When AlEt3 adsorbed on TiN(111), with a full layer of NH in the places of the next N (intact molecule, surface coverage 1.08 nm^-2) is calculated with r²SCAN+rVV10 (remark: an idealized termination), the closest bonding distance of adsorbate Al to surface N is 2.04 angstrom and the largest Al-C bond length change, adsorbed minus free molecule is 0.058 angstrom.